rev-vdW-DF2 gives Sc2BiSe (R-3m, rhombohedral) a B_0 of 71 GPa.
vdW-DF-cx gives LiAgSc2Se3Te (P1, triclinic) an electron band mass of 1.04 m_e.